First-principles data

When a Si vacancy with added 3 H near the interface of SiO2 on 4H-SiC(11-20) (depth 2.3 Å in 4H-SiC, interface 1) is calculated with r2SCAN meta-GGA (remark: one site in one model; the defect moves or rebonds away from this site; its rebonding leaves an atom further out short of a bond; not checked against measurements), the binding energy (positive if bound) relative to 3 separate atoms of interstitial H 6.8 Å into the 4H-SiC (Fermi level at the VBM of 4H-SiC) is 5.14 eV and the binding energy (positive if bound) relative to 3 separate atoms of interstitial H 6.8 Å into the 4H-SiC (Fermi level at mid-gap of 4H-SiC) is 11.25 eV.